Calculated properties

Task: estimate the one-shot HSE06 on r2SCAN+rVV10 orbitals and geometries result for a free-standing ZrO$_{2}$ slab (parent phase: polar orthorhombic Pca21, orientation: (001), cation layers: 6) (polar axis c, with 1 NH3 taken up on each face per 27 Å² cell, faces named by its polarization as cut) (remark: not checked against measurements; the film left that phase as it relaxed, and what it became depends on the search; rough, as the bare film leaves this phase).
Answer: adsorption energy per NH$_{3}$ relative to the bare film (negative if favorable) -0.847 eV

Q: What does HSE06 on r2SCAN+rVV10 geometries give for a free-standing HfO$_{2}$ slab (parent phase: polar orthorhombic Pca21, orientation: (001), cation layers: 3) (polar axis c, with 1 × (F⁻ added on the positive face and O replaced by F on the negative face) per 26 Å² cell) (remark: not checked against measurements; the bare film is only metastable)?
A: The reaction energy per pair of surface charges added to the bare film, consuming HF and releasing H$_{2}$O (negative = favorable) is -3.958 eV and the change in ionization potential relative to the bare film (from the bulk VBM, averaged over both surfaces) is -0.08 eV.

Q: What does r2SCAN on r2SCAN+rVV10 geometries give for a t-Hf$_{0.5}$Zr$_{0.5}$O$_{2}$ (001) slab in vacuum (P42/nmc, 6 cation layers) (indexed on a 3.6 × 3.6 × 5.2 Å cell, Hf and Zr in alternate planes, with 1 HCl taken up on each face per 26 Å² cell) (remark: not checked against measurements; the film left that phase as it relaxed, and what it became depends on the search; the bare film is only metastable)?
A: The adsorption energy per HCl relative to the bare film (negative if favorable) is -1.923 eV.